Calculated properties

Q: What does r2SCAN+rVV10 give for BeZnTe2 (No. 122)?
A: The average volume per atom is 25.1 Å3/atom.

Task: estimate the r2SCAN+rVV10 result for Tl3Zr4Te5 (P-6m2) (no spin).
Answer: average volume per atom 26.9 Å3/atom

Q: What does r2SCAN give for the (213) surface of Ni16Mo2Ta4Ge7 (No. 139) (no spin)?
A: The surface energy is 2.07 J/m².

Q: What does r2SCAN give for Fe3Pd8 (C2/m)?
A: The average volume per atom is 14.4 Å3/atom.

Q: What does r2SCAN give for CoRuGa2 (Fm-3m)?
A: The density is 9.80 g cm⁻³, the energy relative to competing phases is 61 meV/atom, the cohesive energy (E_coh) is 4.44 eV per atom and the density of states at the Fermi level is 0.26 per eV per atom.

Task: estimate the r2SCAN result for CdAg2O4 (No. 227).
Answer: incompressibility 128 GPa

Q: What does r2SCAN+rVV10 give for MgLi2Na2B4 (No. 164)?
A: The density is 1.61 g cm⁻³, the energy relative to competing phases is 86 meV/atom, the cohesive energy (E_coh) is 3.70 eV per atom and the density of states at the Fermi level is 0.25 per eV per atom.

Q: What does r2SCAN give for NbAlCa2O6 (No. 14)?
A: The density is 4.44 g cm⁻³, the energy relative to competing phases is -26 meV/atom and the cohesive energy (E_coh) is 6.41 eV per atom.

Task: estimate the r2SCAN+rVV10 result for Rh2BaSe4 (No. 59).
Answer: magnetic moment 0.00 μB per atom

Task: estimate the r2SCAN result for the (110) surface of Ir3Ge7 (No. 229).
Answer: work function 4.46 eV

Task: estimate the r2SCAN result for the (010) surface of La2Te3O12 (No. 15).
Answer: ionization potential (IP) 7.31 eV

Task: estimate the r2SCAN result for LaGaSn (P3m1).
Answer: density 6.68 g cm⁻³, energy relative to competing phases -24 meV/atom, cohesive energy (E_coh) 4.16 eV per atom and density of states at the Fermi level 0.04 per eV per atom

Task: estimate the r2SCAN result for Sr5NaGeSe5 (No. 111).
Answer: formation enthalpy -1.98 eV per atom

Q: What does r2SCAN+rVV10 give for Mg3CdTeSe3 (Cm)?
A: The formation enthalpy is -1.17 eV per atom.

Q: What does r2SCAN give for RuTaTe2 (No. 13)?
A: The calculated electronic band gap is 0.00 eV.

Q: What does r2SCAN give for Al3Zr12Mg (No. 187)?
A: The formation enthalpy is -0.21 eV per atom.